{"compound": "rhombohedral NaRhSSe", "space_group": "R3m", "method": "GGA-PBEsol", "elastic Debye temperature [K]": 276.7}
{"compound": "Cd4HgSSe4", "space_group": "R3m", "method": "r²SCAN", "electron effective mass [m_e]": 0.06}